At the ωB97M-V/C-PCM//B3LYP-D4 level, the aqueous-phase reaction of F⁻ with SiH(SiH3)2-SiH3 (Si cluster model) that breaks the Si-Si bond (no added explicit waters, c(etchant) = 1 mol dm⁻³, via an associative pathway) (remark: this method missed its lab check; with so few waters the separated reactants lie too high, so the etchant seems too reactive) shows a Gibbs energy of the reactant complex relative to the separated reactants (25 °C) of -3.5 kJ/mol, a Gibbs energy of the first transition state relative to the separated reactants (Si-F forms, 25 °C) of -1.4 kJ/mol, a Gibbs energy of the intermediate relative to the separated reactants (adduct, 25 °C) of -27.0 kJ/mol and a Gibbs energy of the product complex relative to the separated reactants (25 °C) of 24.8 kJ/mol.
At the DD-PBE0 on HSE06 geometries level, the (S_N–V_Ga) defect complex in wurtzite GaN [P63mc] (charge +1, spin 3/2, about C3v symmetry, nucleus: Ga with 4 N at 1.93 to 1.94 Å, 1.94 Å from the atom with the most spin, mean of 3 alike) (remark: the ground state is unsure) shows a quadrupole coupling eQVzz/h of ⁶⁹Ga of 10.7 MHz and a net spin on the atom (in its Voronoi cell) of 0.000 electrons.
At the ωB97M-V/SMD//B3LYP-D4 level, the second transition state in the aqueous cleavage of the Si-Si bond of SiH(OH)-SiH2 in the ring SiH(OH)(SiH2)5 (a cluster model of amorphous silicon) by water (3 further explicit waters, in pure water, direct path with no adduct; at this point: 2 H transfers) shows an intrinsic atomic orbital charge on the central Si of 1.23 e and an intrinsic atomic orbital charge on the leaving Si of -0.13 e.
At the DFT (PBEsol) level, the band of the bend of OH bonded to Hf and Si (mixed with the Si-O stretch of OH bonded to Si; bend of OH bonded to Si; the higher in wavenumber of 2 such; 2 modes per cell) at the reacting site before the step Hf-O-H* + ZnEt2 → Hf-O-ZnEt* + C2H6 (earlier: HfCl4 binds at O-H and loses Cl as HCl, then H2O replaces the grafted group's Cl with OH, releasing HCl (three times)) on α-cristobalite SiO2(101) with 4.9 single silanols per nm² (1.6 nm² cell) (remark: not checked against measurements) shows an infrared intensity (per cell, field normal to the surface) of 240 km/mol.
At the RPBE at r²SCAN's lattice level, S on C's site next to a vacancy of C in 4H-SiC [P63mc] (4H polytype, charge +2, Cs symmetry) shows a mean distance from S to 3 Si neighbours (for the defect's S) of 2.187 Å.
According to r²SCAN+rVV10, a surface Ru atom (bonded to H and 9 Ru, and to C of the adsorbate; level with the adsorbate-free surface's top heavy atom; one of 2 alike) beside intact adsorbed NiCp2 on uncovered (0001) face of ruthenium (surface concentration Γ = 0.99 nm⁻²) (remark: partly dissociated, with a bond stretched by over 18%) has a bond length Ru-H of 1.92 Å, a shortest bond length Ru-Ru of 2.58 Å, a longest bond length Ru-Ru of 2.76 Å and a bond length Ru-C (to the adsorbate) of 2.28 Å.
At the LAK ΔSCF on r²SCAN geometries level, a Zn atom (neighbours O at 1.83, 1.88 and 1.90 Å; nearest metal Zn at 2.90 Å; 2.32 Å from the defect) at an O vacancy (charge +2; the missing O was bonded to 4 Zn; nearest metals Zn at 1.9 Å, Zn at 2.0 Å, Zn at 2.3 Å, Zn at 2.4 Å and Ga at 2.9 Å) in amorphous Ga-Zn oxide (Ga:Zn = 1:5) (remark: not checked against measurements; a learned potential made the glass; without the cell's charged background, about 0.2 eV higher per unit of positive charge) shows a core-level Zn 2p binding-energy shift (relative to its element's mean in the defect-free film) of 0.90 eV.
According to PBEsol on HSE06 geometries, the (C_B–Mg_B) defect complex in h-BN [P63/mmc] (at the measured lattice, charge +1, spin 1/2, about C1 symmetry, nucleus: B with 3 N at 1.42 to 1.44 Å, 1.42 Å from the atom with the most spin) has an isotropic ¹¹B hyperfine coupling a of -10.0 MHz, an axial ¹¹B hyperfine coupling b (A∥ = a + 2b) of 2.81 MHz, a quadrupole coupling eQVzz/h of ¹¹B of 3.48 MHz and a net spin on the atom (in its Voronoi cell) of 0.004 electrons.
At the r²SCAN on r²SCAN+rVV10 geometries level, the reaction Hf-O + H2S → Hf-SH + H-O of one molecule with one Hf-O bond in HfSiO4 in non-crystalline form (bond selected as typical, Hf–O distance 2.06 Å, first shell of 6 O for the attacked Hf and 3 Hf for the leaving O, Hf–O–Hf angles involving the bond 111°, 115°) (remark: not checked against measurements; a learned potential made the glass; other bonds change too; the search is unsure in glasses with a metal) shows an energy of the molecule beside the bond before it reacts (relative to the free gas and the empty glass) of 1.19 eV.
At the TASK on r²SCAN geometries level, cubic BN (F-43m) with Mg at 6.25% of the B positions and a dopant density of 5.3 × 10²¹ /cm³ (neutral dopants arranged periodically, fixed undoped r2SCAN cell, without spin-orbit interaction) (remark: not checked against measurements) shows a number of free holes per dopant of 1.
According to PBEsol on HSE06 geometries, the (Si_La–O_i) defect complex in hexagonal La2O3 [P-3m1] (q = +2, S = 1/2, approximate Cs symmetry) has a net spin on all the La atoms of 0.02 electrons, a net spin on all the O atoms of 0.98 electrons and a net spin on all the Si atoms of 0.00 electrons.
At the harmonic transition-state theory on r²SCAN+rVV10//rev-vdW-DF2 level, the reaction Ru(tmm)(CO)3* → Ru(CH2C(CH)CH2)(CO)3* + H* on Al/Ru-terminated RuAl(110) (tmm: trimethylenemethane) (remark: the same calculation in rev-vdW-DF2 missed its lab check on barriers; the slab's lower magnetic state isn't used) shows a log10 of the reaction probability per collision from the gas (300 °C) of 0.0.
According to ωB97M-V//ωB97X-D3(BJ), the gas-phase dissociation LaCl2(NHtBu)⁻ → LaCl(NHtBu)⁻ (rearranged) + Cl (remark: not checked against measurements) has a dissociation energy at 0 K of 5.39 eV.
According to DD-r²SCAN, the (Ca_Ga–V_O) defect complex in beta-Ga2O3 [C2/m] (CN(O site) = 3 Ga at 1.91 Å on average, CN(Ga site) = 6 O at 2.00 Å on average, total moment 1 μ_B in the +2 charge state and 0 μ_B in the +1 charge state, using the metastable structure of the +2 charge state) (remark: such values missed their lab check) has a vertical emission energy if radiative (electron capture at charge +2) of 3.07 eV.
At the r2SCAN meta-GGA level, Zn on Ti's site in Ti2AlC [P63/mmc] shows a Bader charge of Zn of 0.29 e, a magnetic moment of Zn of 0 μB, a relaxation volume of -0.8 Å³, a shortest Zn-C distance of 2.22 Å and a shortest Zn-Al distance of 2.84 Å.
According to harmonic transition-state theory on optB88-vdW//rev-vdW-DF2, the reaction IrCl(CO)3* → Ir(CO)3* + Cl* on Al/Ir-terminated IrAl(110) precovered with 15.6 Ir per nm² (1.02 nm² cell) (remark: the same calculation in rev-vdW-DF2 missed its lab check on clean surfaces' barriers; may be too fast, as any rise to the separated fragments isn't counted) has a log10 of the reaction probability per collision from the gas (300 °C) of 0.0.
At the HSE06 hybrid DFT level, the point defect C_O in polar orthorhombic HfO2 [Pca21] (on O bonded to 4 Hf at 2.18 Å on average, magnetization 1 μB per cell at charge +3 and 0 μB per cell at charge +2) (remark: it has rearranged away from the named sites) shows a mass-weighted displacement ΔQ between the charge states (+3/+2) of 2.96 amu^½ Å and a largest displacement of an atom between the charge states (+3/+2) of 0.17 Å.
At the RPBE//rev-vdW-DF2 level, N2H4 adsorbed on C6H6-precovered Mo(321) with 1.2 C6H6 per nm² (in-plane cell area 1.67 nm²) (remark: the same calculation in rev-vdW-DF2 missed its lab check on clean surfaces; the clean surface's cell may differ in width) shows a change in adsorption energy from the clean surface (positive if weaker) of 0.18 eV.
According to LAK on r²SCAN geometries, the O atom (of those within 4 Å) whose 1s level changes most at an O vacancy holding one H (charge -1; with two electrons trapped on metals) in non-crystalline In-Ga oxide of metal composition In:Ga = 1:2 (remark: such values missed their lab check; a learned potential made the glass; some sites may ionize in a larger cell; some sites aren't minima in HSE06; some sites include a lasting rearrangement of the glass; most sites are probably less stable than at charge +1) has a size of the quadrupole coupling C_Q of ¹⁷O (mean over the 3 sites where it's bonded to 2 In and 2 Ga) of 2.95 MHz and a size of the quadrupole coupling C_Q of ¹⁷O (mean over the 8 sites where it's bonded to 1 In and 2 Ga) of 4.54 MHz.
At the HISS level, V_O + N near the interface of amorphous HfO2 on single-layer MoS2 (1.1 Å deep in a-HfO2, measured from interface 1) (remark: one site in one model; the defect moves or rebonds away from this site; a lower structure may be missing; not checked against measurements) shows a passivation reaction energy (negative if exothermic) exchanging atoms with N2 molecules (Fermi level at mid-gap of monolayer MoS2) of 3.00 eV and a passivation reaction energy (negative if exothermic) from NH3, releasing 3/2 H2 (Fermi level at mid-gap of monolayer MoS2) of 4.22 eV.
At the PBEsol on r²SCAN geometries level, Fe migration by the vacancy mechanism in MoSi2 [I4/mmm] (on Mo's site, paired with a vacancy of Mo, rich limits set by the pure elements or spontaneous vacancies, ignoring other compounds) (remark: the same calculation in r2SCAN missed its lab check; may not be converged with the cell's size; an upper bound; diffusion in real samples may be far faster) shows an activation energy of diffusion with equilibrium vacancies (Mo-rich) of 9.83 eV and an activation energy of diffusion with equilibrium vacancies (Si-rich) of 8.03 eV.
At the r2SCAN meta-GGA level, CuAl2 (θ phase) (211) twin boundary with Pd on Al sites (solute concentration at the boundary of 1 atom/0.74 nm²) (remark: not checked against measurements) shows a segregation energy from a substitutional site in bulk CuAl2 (negative if bound) (most stable site) of -0.69 eV.
At the DLPNO-CCSD(T)/CBS//B3LYP-D4 plus ωB97M-V/SMD solvation level, the cleavage of the Si–Si bond in the Si cluster model SiH(SiH3)(OH)-SiH3 by aqueous NH2O⁻ (associative pathway, 3 additional explicit waters, etchant concentration 1 mol/L) (remark: this method missed its lab check; the change with temperature is unreliable) shows a log10 of the Eyring rate per bond in s⁻¹ (80 °C, 1 mol/L of etchant) of 7.1.
According to one-shot HSE06 on r²SCAN+rVV10 orbitals and geometries, an unsupported 6-cation-layer (001) slab cleaved from ferroelectric o-ZrO2 (Pca21) (polar axis along c, 1×2 supercell (53 Å²) with 2 OH⁻ adsorbed on the positive surface and 2 H⁺ on the negative surface, 1 Mg substituting for Zr and 1 oxygen vacancy, dopants in the outermost cation layer of the positive polar surface) (remark: the same calculation in r2SCAN+rVV10 missed its lab check; the doped film is only metastable; includes a lasting rearrangement of the host; the doped film is only metastable with the dopants in the middle; includes a rearrangement of a face with the dopants in the middle) has a segregation energy from the film's middle (negative if favorable) of -0.230 eV per Mg.
According to DFT (PBEsol), AlN (wurtzite), Mg content 16.7% and Hf content 16.7% of cation sites ((0001) layer under equibiaxial strain of -3%, one Al32Mg8Hf8N48 special quasi-random cell, domain-wall-free polarity inversion through the h-BN-like layered structure) (remark: not checked against measurements) has a switching barrier of 447.2 meV per formula unit, an energy of the reversed state relative to the start, with the dopants left in place of -5.4 meV per formula unit and a spontaneous polarization (half the charge switched along c) of 133.4 μC/cm².
At the rev-vdW-DF2 level, the reaction 4 W(s) + B2H6(g) → 2 W2B(s) + 3 H2(g) (remark: not checked against measurements) shows an electronic reaction energy of -1.68 eV, a reaction free energy with each gas at 1 bar (200 °C) of -3.09 eV, a reaction free energy with each gas at 1 bar (300 °C) of -3.31 eV and a reaction free energy with each gas at 1 bar (400 °C) of -3.54 eV.
At the r²SCAN+rVV10 level, a surface Pd atom (bonded to 9 Pd, and to Hf of the adsorbate; level with the adsorbate-free surface's top heavy atom; one of 2 alike) beside intact adsorbed Hf(NMe2)4 on bare Pd(111) (coverage 0.95 per nm²) shows a shortest bond length Pd-Pd of 2.73 Å, a longest bond length Pd-Pd of 2.80 Å and a bond length Pd-Hf (to the adsorbate) of 2.75 Å.
At the r²SCAN ΔSCF on r²SCAN+rVV10 geometries level, a C atom (in C7H12HfNO; bonded to 3 H and N; one of 2 alike) of the adsorbed product of the step O-Hf(C5H5)(NMe2)2* + H2O → O-Hf(C5H5)(NMe2)(OH)* + HNMe2 (earlier: HfCp(NMe2)3 binds at O-H and loses NMe2 as HNMe2) on hydroxylated (001) surface of monoclinic ZrO2 with 7.5 bridging OH groups per nm² (surface concentration Γ = 0.93 nm⁻²) (remark: not checked against measurements; the product may have lower forms) shows a core-level C 1s binding-energy shift (relative to C bonded to 3 H and N in gaseous HfCp(NMe2)3) of -0.48 eV, an initial-state part of the C 1s shift (relative to C bonded to 3 H and N in gaseous HfCp(NMe2)3) of 0.42 eV and a final-state (screening) part of the C 1s shift (relative to C bonded to 3 H and N in gaseous HfCp(NMe2)3) of -0.90 eV.
According to ωB97M-V with measured sublimation enthalpies, the reaction Co(tmeda)Cl2(g) + 2/3 BH3(g) → Co(s) + CH3N(CH3)CHCHN(CH3)CH3(g) + 2/3 BCl3(g) + 2 H2(g) (tmeda: tetramethylethylenediamine) (remark: this method missed its lab check) has a reaction enthalpy at 298 K of 0.84 eV.
According to r2SCAN meta-GGA, the Σ3 (112)[1-10] symmetric tilt CSL boundary in CsCl-type RhAl with Al substituted by Ge (solute concentration at the boundary of 1 atom/0.87 nm²) (remark: not checked against measurements) has a segregation energy from a substitutional site in bulk RhAl (negative if bound) (most stable site) of -0.54 eV.
According to HSE06 on r²SCAN geometries, Ga-site As at the 30° P-core Shockley partial in GaP [F-43m] (Burgers vector 1/6⟨112⟩, line along ⟨110⟩, glide plane (111), core structure: glide set, with its core atoms paired along the line, one defect per 15.4 Å of line) (remark: not checked against measurements) has a most stable charge state (at the core, Fermi level at mid-gap) of 0.00 e, a most stable charge state (in the bulk, Fermi level at mid-gap) of 1 e, a transition level above the bulk valence band (+2/+1, in the bulk) of 0.80 eV, a transition level above the bulk valence band (+1/0, in the bulk) of 1.19 eV and a transition level above the bulk valence band (0/-1, in the bulk) of 2.19 eV.
According to r²SCAN+rVV10, a 3-atom Pd cluster on bare Ge(100), with buckled dimers (p(2×2)) (lowest form found, including any reaction with the surface) (remark: this method missed its lab check; an atom lies within the surface; the lowest form lies wholly beneath the top layer; it reacts with the surface, and a lower structure may well be missing; this method wrongly makes the bulk metal magnetic) has an energy per atom relative to the bulk metal of 0.04 eV.